Computed values

- Si⁰–Si³⁺–O migration step for Ge in structure D of the (110) Si–SiO2 interface (entry 12 with Si–Si = 2.36 Å and Si–O–Si = 127°): HSE06 (CP2K, on a learned potential's structure) reaction energy of the hop 3.79 eV
- substitutional S on Ge site 8 of plane 5, with 1 Ge and 3 Si nearest neighbors, in wide sample 3 of an amorphous Ti0.50(Si,Ge)0.50 contact to Si0.5Ge0.5: r2SCAN (VASP, unrelaxed) dopant segregation energy referenced to the bulk -0.51 eV, ΔΦ_Bn -0.557 eV